Task: estimate the DFT (r2SCAN) result for GdAg4Cd (F-43m).
Answer: ρ 9.68 g/cc, formation energy with respect to competing phases -20 meV atom⁻¹, cohesive energy Ec 2.96 eV atom⁻¹ and DOS(EF) 0.42 per eV per atom

Task: estimate the DFT (r2SCAN) result for wurtz-stannite MgCu2SiSe4.
Answer: fraction of the positive contribution to thermal expansion canceled by modes with negative Grüneisen parameters at 300 K (r2SCAN) 7 %, r2SCAN full-QHA average linear CTE at 300 K 10.4 ppm/°C, maximum coefficient of linear thermal expansion in any direction at 300 K (r2SCAN) 12.5 ppm/°C, minimum principal CTE α_min at 300 K (r2SCAN) 7.9 ppm/°C and thermal expansion coefficient along the axis of lowest expansion at 300 K calculated with r2SCAN 7.9 ppm/°C

Q: What does r2SCAN+rVV10 give for the (11-22) surface of KZnAs (P63/mmc)?
A: The E_surf is 0.65 J m-2.

Q: What does hybrid DFT (HSE06) give for Mg2SiSe4 (Pnma)?
A: The E_form is -1.05 eV atom⁻¹.

Task: estimate the r2SCAN+U result for Ti2CoO5 (Cmcm, #63).
Answer: maximum local magnetic moment 2.54 μ_B, magnetic polarization J 0.00 T and energy change from FM to the most stable non-FM ordering -12 meV per magnetic atom

Q: What does r2SCAN+rVV10 give for RuTeSe (P2_13, #198)?
A: The phonon thermal conductivity κph in the direction where it is highest, from the Boltzmann equation with r2SCAN at 300 K is 16.89 W/(m K).

Task: estimate the r2SCAN, from the optical spectrum result for Ca3Pd4Ge4 (Immm).
Answer: Drude plasma frequency 3.68 eV

Q: What does r2SCAN+rVV10 give for In5As3Se3 (Pmm2, #25)?
A: The ρ is 5.39 g/cc, the formation energy with respect to competing phases is 15 meV atom⁻¹ and the cohesive energy Ec is 3.26 eV atom⁻¹.